DFT results

With HSE06+D3(BJ), we obtain for Pt1 S1 Te1 (Pm) (remark: doubtful: it relaxed to a cell whose proportions differ from the given one's by over 8%) a DOS within ~0.4 eV of EF of 0.241 states/eV per atom.
With MACE-MPA-0 (machine-learned potential), we obtain for Al2 Cu4 Zr3 (C2/m) a lowest optical-branch frequency at the BZ center (negative for an imaginary mode) of 18.40 cm^-1.